Crystal; Space group; System; Functional; Result
φ-AgIn2; -; (100) facet, In-terminated, with Ag beneath; DFT-r2SCAN; shift of the outer In atoms toward the vacuum, relative to the slab midplane -0.09 Å
Ti5Se4; I4/m; (310) facet, Se-terminated, with Ti, Se and Ti beneath; DFT-r2SCAN; shift of the outer Se atoms toward the vacuum, relative to the slab midplane 0.08 Å
La5Ti2O12; C2/m; (001) facet, terminated by half a plane of La, with 2 O beneath; DFT-r2SCAN; shift of the outer La atoms toward the vacuum, relative to the slab midplane -0.43 Å
Sc3GaN; Pm-3m; (110) surface, ending in half a plane of Sc over ScGaN; DFT-r2SCAN; shift of the outer Sc atoms toward the vacuum, relative to the slab midplane -0.31 Å
gamma′-Cu3Al; -; (100) facet, Cu3Al-terminated, with Cu3Al beneath; DFT-r2SCAN; "shift of the outer Cu atoms toward the vacuum, relative to the slab midplane -0.01 Å; shift of the outer Al atoms toward the vacuum, relative to the slab midplane 0.08 Å"
beta-Li3TaO4; C2/c; (010) surface, ending in Li3O3 over TaO; DFT-r2SCAN; shift of the outer O atoms toward the vacuum, relative to the slab midplane 0.06 Å
scheelite-type AgTcO4; -; (213) facet, O-terminated, with O, AgO2 and Tc beneath; DFT-r2SCAN; shift of the outer O atoms toward the vacuum, relative to the slab midplane 0.22 Å
Fe(TeO3)F; P21/c; (011) surface, ending in F over F and TeO; r2SCAN+U; shift of the outer F atoms toward the vacuum, relative to the slab midplane 0.15 Å
Ho6Co2Al; Immm; (011) facet, terminated by half a plane of Al, with Ho beneath; DFT-r2SCAN; shift of the outer Al atoms toward the vacuum, relative to the slab midplane -0.35 Å
Zr2Se; Pnnm; (100) facet, Se-terminated, with Zr beneath; DFT-r2SCAN; shift of the outer Se atoms toward the vacuum, relative to the slab midplane -0.08 Å
Hf5CN4; R-3m; (10-110) facet, Hf5CN4-terminated, with Hf5CN4 beneath; DFT-r2SCAN; "shift of the outer N atoms toward the vacuum, relative to the slab midplane 0.04 Å; shift of the outer C atoms toward the vacuum, relative to the slab midplane 0.08 Å"
CaCrP2O7; P-1; (100) facet, O-terminated, with O beneath; r2SCAN+U; shift of the outer O atoms toward the vacuum, relative to the slab midplane -0.26 Å
A7 P; R-3m; (01-15) surface, ending in P over P; r2SCAN+rVV10; shift of the outer P atoms toward the vacuum, relative to the slab midplane -0.07 Å
MnPd4; I4/m; (110) facet, terminated by half a plane of Mn, with Pd beneath; DFT-r2SCAN; shift of the outer Mn atoms toward the vacuum, relative to the slab midplane -0.26 Å
TlScMo2O8; P-3m1; (0001) facet, terminated by half a plane of Tl, with O beneath; DFT-r2SCAN; shift of the outer Tl atoms toward the vacuum, relative to the slab midplane -0.23 Å
Sr3BiO6; P21/c; (11-3) surface, ending in O over 2 O; DFT-r2SCAN; shift of the outer O atoms toward the vacuum, relative to the slab midplane -1.08 Å
orthorhombic La3Ni2O7; Cmcm; (201) facet, Ni-terminated, with La and 2 O beneath; DFT-r2SCAN; shift of the outer Ni atoms toward the vacuum, relative to the slab midplane -0.32 Å
C13H14Cl2N2Zn; P21/m; (001) facet, Cl-terminated, with 2 H beneath; r2SCAN+rVV10; shift of the outer Cl atoms toward the vacuum, relative to the slab midplane -0.04 Å
Ba3B2N4; P212121; (011) facet, Ba-terminated, with N beneath; DFT-r2SCAN; shift of the outer Ba atoms toward the vacuum, relative to the slab midplane -0.30 Å
Sc6AsO12; R-3; (21-31) facet, O-terminated, with O and 2 O beneath; DFT-r2SCAN; shift of the outer O atoms toward the vacuum, relative to the slab midplane 0.01 Å
AgCoS2; R-3m; (01-12) facet, S-terminated, with AgCo beneath; DFT-r2SCAN; shift of the outer S atoms toward the vacuum, relative to the slab midplane -0.15 Å
UO2(SeO3); P21/m; (10-1) surface, ending in 2 O over O2Se; r2SCAN+rVV10; shift of the outer O atoms toward the vacuum, relative to the slab midplane -0.01 Å
lammerite (Cu3(AsO4)2); P21/c; (100) facet, Cu-terminated, with half a plane of O and O beneath; DFT-r2SCAN; shift of the outer Cu atoms toward the vacuum, relative to the slab midplane -1.11 Å
Al2SnTe; I-42d; (001) surface, ending in half a plane of Al over SnTe; r2SCAN+rVV10; shift of the outer Al atoms toward the vacuum, relative to the slab midplane -2.13 Å